Q: What does DFT-HSE06 give for Y_Mo+V_Se defect complex in free-standing 2H-MoSe2 single layer (remark: such values missed their lab check)?
A: The (-/2-) defect level above the top of the valence band is 1.81 eV, the (-/2-) defect level below the bottom of the conduction band is 0.16 eV and the absolute (-1/-2) transition level (vacuum level = 0) is -3.91 eV.

Q: What does DFT-PBEsol give for Mg at the Σ11(113)[1-10] STGB in bcc Mo (solute concentration per unit boundary area: 1.01 nm⁻²) (remark: the same calculation in r2SCAN missed its lab check)?
A: The energy change on moving the solute from its most stable bulk Mo site to the most stable segregation site (negative if bound) is -1.10 eV.